First-principles data

Formula  Space group  Functional  Cell parameter a [Å]  b-axis lattice constant [Å]  c [Å]  Density ρ [g/cm³]  Mean nearest-neighbour (NN) spacing [Å]  Mean bond length at the P site for 6-fold coordination [Å]
In2GaP3  C2/m  DFT-r2SCAN  6.602  11.45  3.774  5.581  2.645  2.691